layered α-lithium aluminium oxide / DFT-r2SCAN / √⟨u²⟩ per Cartesian component for Li at 298 K: 0.105 angstrom / √⟨u²⟩ per Cartesian component for Al at 298 K: 0.056 angstrom / √⟨u²⟩ per Cartesian component for O at 298 K: 0.061 angstrom
orthorhombic Rb3AuSi4 [Pmmn, orthorhombic] / DFT-r2SCAN / √⟨u²⟩ per Cartesian component for Rb at 298 K: 0.191 angstrom / √⟨u²⟩ per Cartesian component for Au at 298 K: 0.129 angstrom / √⟨u²⟩ per Cartesian component for Si at 298 K: 0.138 angstrom
monoclinic La2ZnVO6 [P21/c, monoclinic] / r2SCAN+U / √⟨u²⟩ per Cartesian component for La at 298 K: 0.076 angstrom / √⟨u²⟩ per Cartesian component for Zn at 298 K: 0.073 angstrom / √⟨u²⟩ per Cartesian component for V at 298 K: 0.063 angstrom / √⟨u²⟩ per Cartesian component for O at 298 K: 0.086 angstrom
Sr5TeSe4 [I4/m] / r2SCAN+rVV10 / √⟨u²⟩ per Cartesian component for Sr at 298 K: 0.101 angstrom / √⟨u²⟩ per Cartesian component for Te at 298 K: 0.096 angstrom / √⟨u²⟩ per Cartesian component for Se at 298 K: 0.099 angstrom